First-principles data

orthorhombic Gd₂TiO₅, temperature: 300, mass of: Gd, mass: 61.5; Boltzmann equation in r2SCAN+U, with Gd's mass set to 61.5; mean relative phonon linewidth at 300 K (BTE, r2SCAN+U, one element's mass changed) 1.79 %; interband tunnelling share of the lattice thermal conductivity at 300 K (Boltzmann equation, r²SCAN+U, modified mass for one element) 7.72 %; proportion of heat-carrying phonon scattering caused by 4-phonon interactions at 300 K (Peierls-Boltzmann equation, r2SCAN with a Hubbard U correction, one element assigned a different mass) 3.3 %; phonon mean free path at 50% cumulative lattice thermal conductivity at 300 K (BTE, r2SCAN+U, one element's mass changed) 49.9 nm
Li4Mn3O8 [R-3m], temperature: 300, mass of: Li, mass: 1.5; Boltzmann equation in r2SCAN+U, with Li's mass set to 1.5; mean relative phonon linewidth at 300 K (BTE, r2SCAN+U, one element's mass changed) 1.34 %; interband tunnelling share of the lattice thermal conductivity at 300 K (Boltzmann equation, r²SCAN+U, modified mass for one element) 1.68 %; proportion of heat-carrying phonon scattering caused by 4-phonon interactions at 300 K (Peierls-Boltzmann equation, r2SCAN with a Hubbard U correction, one element assigned a different mass) 3.3 %; phonon mean free path at 50% cumulative lattice thermal conductivity at 300 K (BTE, r2SCAN+U, one element's mass changed) 59.0 nm
tetragonal PtVO₄ [I4₁md], temperature: 300, mass of: Pt, mass: 50.9; Boltzmann equation in r2SCAN+U, with Pt's mass set to 50.9; mean relative phonon linewidth at 300 K (BTE, r2SCAN+U, one element's mass changed) 0.98 %; interband tunnelling share of the lattice thermal conductivity at 300 K (Boltzmann equation, r²SCAN+U, modified mass for one element) 2.00 %; proportion of heat-carrying phonon scattering caused by 4-phonon interactions at 300 K (Peierls-Boltzmann equation, r2SCAN with a Hubbard U correction, one element assigned a different mass) 4.3 %; phonon mean free path at 50% cumulative lattice thermal conductivity at 300 K (BTE, r2SCAN+U, one element's mass changed) 81.3 nm
trigonal Mg₂Ni₂Ta₂O₉ [P3̄c1], temperature: 300, grain: 50, mass of: Ta, mass: 41.5; Boltzmann equation in r2SCAN+U, with Ta's mass set to 41.5; mean relative phonon linewidth at 300 K (BTE, r2SCAN+U, one element's mass changed) 1.70 %; interband tunnelling share of the lattice thermal conductivity at 300 K (Boltzmann equation, r²SCAN+U, modified mass for one element) 7.48 %; proportion of heat-carrying phonon scattering caused by 4-phonon interactions at 300 K (Peierls-Boltzmann equation, r2SCAN with a Hubbard U correction, one element assigned a different mass) 4.0 %; phonon mean free path at 50% cumulative lattice thermal conductivity at 300 K (BTE, r2SCAN+U, one element's mass changed) 42.6 nm
orthorhombic BaHo₂NiO₅ [Immm], temperature: 300, mass of: Ni, mass: 12.0; Boltzmann equation in r2SCAN+U, with Ni's mass set to 12; mean relative phonon linewidth at 300 K (BTE, r2SCAN+U, one element's mass changed) 4.41 %; interband tunnelling share of the lattice thermal conductivity at 300 K (Boltzmann equation, r²SCAN+U, modified mass for one element) 10.22 %; proportion of heat-carrying phonon scattering caused by 4-phonon interactions at 300 K (Peierls-Boltzmann equation, r2SCAN with a Hubbard U correction, one element assigned a different mass) 10.6 %; phonon mean free path at 50% cumulative lattice thermal conductivity at 300 K (BTE, r2SCAN+U, one element's mass changed) 8.2 nm
BiMnVO5 [P-1], temperature: 300, mass of: Bi, mass: 55.0; Boltzmann equation in r2SCAN+U, with Bi's mass set to 55; mean relative phonon linewidth at 300 K (BTE, r2SCAN+U, one element's mass changed) 2.99 %; interband tunnelling share of the lattice thermal conductivity at 300 K (Boltzmann equation, r²SCAN+U, modified mass for one element) 10.90 %; proportion of heat-carrying phonon scattering caused by 4-phonon interactions at 300 K (Peierls-Boltzmann equation, r2SCAN with a Hubbard U correction, one element assigned a different mass) 7.1 %; phonon mean free path at 50% cumulative lattice thermal conductivity at 300 K (BTE, r2SCAN+U, one element's mass changed) 28.2 nm
triclinic AgFeV₂O₇ [P1̄], temperature: 300, mass of: Ag, mass: 23.0; Boltzmann equation in r2SCAN+U, with Ag's mass set to 23; mean relative phonon linewidth at 300 K (BTE, r2SCAN+U, one element's mass changed) 4.43 %; interband tunnelling share of the lattice thermal conductivity at 300 K (Boltzmann equation, r²SCAN+U, modified mass for one element) 31.77 %; proportion of heat-carrying phonon scattering caused by 4-phonon interactions at 300 K (Peierls-Boltzmann equation, r2SCAN with a Hubbard U correction, one element assigned a different mass) 26.1 %; phonon mean free path at 50% cumulative lattice thermal conductivity at 300 K (BTE, r2SCAN+U, one element's mass changed) 7.3 nm
cubic BaSrNiWO₆ [F4̄3m], temperature: 300, mass of: O, mass: 4.0; Boltzmann equation in r2SCAN+U, with O's mass set to 4; mean relative phonon linewidth at 300 K (BTE, r2SCAN+U, one element's mass changed) 4.04 %; interband tunnelling share of the lattice thermal conductivity at 300 K (Boltzmann equation, r²SCAN+U, modified mass for one element) 10.28 %; proportion of heat-carrying phonon scattering caused by 4-phonon interactions at 300 K (Peierls-Boltzmann equation, r2SCAN with a Hubbard U correction, one element assigned a different mass) 22.5 %; phonon mean free path at 50% cumulative lattice thermal conductivity at 300 K (BTE, r2SCAN+U, one element's mass changed) 8.9 nm
monoclinic LiFeMoO₄Cl [P2₁/m], temperature: 300, mass of: Li, mass: 24.3; Boltzmann equation in r2SCAN+U, with Li's mass set to 24.3; mean relative phonon linewidth at 300 K (BTE, r2SCAN+U, one element's mass changed) 9.50 %
Li4NiSb2O8 [P21/c], temperature: 300, mass of: Sb, mass: 31.0; Boltzmann equation in r2SCAN+U, with Sb's mass set to 31; mean relative phonon linewidth at 300 K (BTE, r2SCAN+U, one element's mass changed) 2.30 %; interband tunnelling share of the lattice thermal conductivity at 300 K (Boltzmann equation, r²SCAN+U, modified mass for one element) 24.00 %; proportion of heat-carrying phonon scattering caused by 4-phonon interactions at 300 K (Peierls-Boltzmann equation, r2SCAN with a Hubbard U correction, one element assigned a different mass) 6.0 %; phonon mean free path at 50% cumulative lattice thermal conductivity at 300 K (BTE, r2SCAN+U, one element's mass changed) 32.8 nm
rhombohedral MgNi₄O₈ [R3̄m], temperature: 300, mass of: Mg, mass: 58.7; Boltzmann equation in r2SCAN+U, with Mg's mass set to 58.7; mean relative phonon linewidth at 300 K (BTE, r2SCAN+U, one element's mass changed) 0.76 %; interband tunnelling share of the lattice thermal conductivity at 300 K (Boltzmann equation, r²SCAN+U, modified mass for one element) 1.49 %; proportion of heat-carrying phonon scattering caused by 4-phonon interactions at 300 K (Peierls-Boltzmann equation, r2SCAN with a Hubbard U correction, one element assigned a different mass) 3.6 %; phonon mean free path at 50% cumulative lattice thermal conductivity at 300 K (BTE, r2SCAN+U, one element's mass changed) 68.5 nm
cubic MgMo₂O₄ [Fd3̄m], temperature: 300, mass of: Mg, mass: 40.1; Boltzmann equation in r2SCAN+U, with Mg's mass set to 40.1; mean relative phonon linewidth at 300 K (BTE, r2SCAN+U, one element's mass changed) 0.77 %; interband tunnelling share of the lattice thermal conductivity at 300 K (Boltzmann equation, r²SCAN+U, modified mass for one element) 1.38 %; proportion of heat-carrying phonon scattering caused by 4-phonon interactions at 300 K (Peierls-Boltzmann equation, r2SCAN with a Hubbard U correction, one element assigned a different mass) 17.5 %; phonon mean free path at 50% cumulative lattice thermal conductivity at 300 K (BTE, r2SCAN+U, one element's mass changed) 182.7 nm
inverse spinel NiFe₂O₄ [Imma], temperature: 300, mass of: Ni, mass: 183.8; Boltzmann equation in r2SCAN+U, with Ni's mass set to 183.8; mean relative phonon linewidth at 300 K (BTE, r2SCAN+U, one element's mass changed) 1.36 %; interband tunnelling share of the lattice thermal conductivity at 300 K (Boltzmann equation, r²SCAN+U, modified mass for one element) 1.66 %; proportion of heat-carrying phonon scattering caused by 4-phonon interactions at 300 K (Peierls-Boltzmann equation, r2SCAN with a Hubbard U correction, one element assigned a different mass) 3.6 %; phonon mean free path at 50% cumulative lattice thermal conductivity at 300 K (BTE, r2SCAN+U, one element's mass changed) 253.2 nm
9R-BaMnO₃ [R3̄m], temperature: 300, mass of: Ba, mass: 55.0; Boltzmann equation in r2SCAN+U, with Ba's mass set to 55; mean relative phonon linewidth at 300 K (BTE, r2SCAN+U, one element's mass changed) 1.31 %; interband tunnelling share of the lattice thermal conductivity at 300 K (Boltzmann equation, r²SCAN+U, modified mass for one element) 4.66 %; proportion of heat-carrying phonon scattering caused by 4-phonon interactions at 300 K (Peierls-Boltzmann equation, r2SCAN with a Hubbard U correction, one element assigned a different mass) 6.3 %; phonon mean free path at 50% cumulative lattice thermal conductivity at 300 K (BTE, r2SCAN+U, one element's mass changed) 30.7 nm
orthorhombic LiNiSnO₄ [Imma], temperature: 300, mass of: Sn, mass: 47.9; Boltzmann equation in r2SCAN+U, with Sn's mass set to 47.9; mean relative phonon linewidth at 300 K (BTE, r2SCAN+U, one element's mass changed) 2.21 %; interband tunnelling share of the lattice thermal conductivity at 300 K (Boltzmann equation, r²SCAN+U, modified mass for one element) 5.09 %; proportion of heat-carrying phonon scattering caused by 4-phonon interactions at 300 K (Peierls-Boltzmann equation, r2SCAN with a Hubbard U correction, one element assigned a different mass) 6.9 %; phonon mean free path at 50% cumulative lattice thermal conductivity at 300 K (BTE, r2SCAN+U, one element's mass changed) 36.0 nm
Bi2MgMnO6 [R3], temperature: 300, grain: 50, mass of: Bi, mass: 138.9; Boltzmann equation in r2SCAN+U, with Bi's mass set to 138.9; mean relative phonon linewidth at 300 K (BTE, r2SCAN+U, one element's mass changed) 3.87 %; interband tunnelling share of the lattice thermal conductivity at 300 K (Boltzmann equation, r²SCAN+U, modified mass for one element) 12.34 %; proportion of heat-carrying phonon scattering caused by 4-phonon interactions at 300 K (Peierls-Boltzmann equation, r2SCAN with a Hubbard U correction, one element assigned a different mass) 9.8 %; phonon mean free path at 50% cumulative lattice thermal conductivity at 300 K (BTE, r2SCAN+U, one element's mass changed) 61.9 nm
monoclinic SrMn₂O(PO₄)₂ [C2], temperature: 300, mass of: Sr, mass: 226.0; Boltzmann equation in r2SCAN+U, with Sr's mass set to 226; mean relative phonon linewidth at 300 K (BTE, r2SCAN+U, one element's mass changed) 2.49 %; interband tunnelling share of the lattice thermal conductivity at 300 K (Boltzmann equation, r²SCAN+U, modified mass for one element) 14.34 %; proportion of heat-carrying phonon scattering caused by 4-phonon interactions at 300 K (Peierls-Boltzmann equation, r2SCAN with a Hubbard U correction, one element assigned a different mass) 19.9 %; phonon mean free path at 50% cumulative lattice thermal conductivity at 300 K (BTE, r2SCAN+U, one element's mass changed) 8.7 nm